First-principles data

Calculations on the (11-20) wurtzite MgTe surface (13.7-Å-thick slab) with PBE0@PBE yield an electron affinity of 2.6 eV.

Calculations on the (001) rock-salt CsCl surface (Fm-3m) (14.2-Å-thick slab) with rVV10 yield an electron affinity of 1.6 eV.